Simulation summary

Ba2SrCaAu (space group P4/mmm, No. 123) was studied in r²SCAN+SOC, where its density of states within about 0.2 eV of the Fermi level equals 0.816 states/eV per atom. Sc2SnTe4 (space group Cmmm) was studied in r²SCAN-L, where its density of states within about 0.2 eV of the Fermi level equals 0.381 states/eV per atom.